Simulation summary

[r2SCAN meta-GGA] Ta₄NiAl (211) (P4/mcc), nonmagnetic calculation: surface energy γ = 2.66 J m-2
[r²SCAN+rVV10] Hg₂Ge₂As₃P (001) (C2): surface energy γ = 0.59 J m-2
[r²SCAN+D4] Bi₂AlS₄Br (20-1) (C2/m): surface energy γ = 0.37 J m-2
[r2SCAN meta-GGA] W₁₅IrB₁₆ (010) (C2): surface energy γ = 2.55 J m-2
[r2SCAN meta-GGA] B82-Zr₂Al (21-30): surface energy γ = 1.90 J m-2
[r2SCAN meta-GGA] L12 Pd3Sn (Pm-3m), (211) surface: surface energy γ = 1.48 J m-2
[r2SCAN meta-GGA] monoclinic LuAM (11-1): surface energy γ = 1.43 J m-2
[r2SCAN meta-GGA] BaPd3Ag2 (Cmmm), (131) surface: surface energy γ = 1.03 J m-2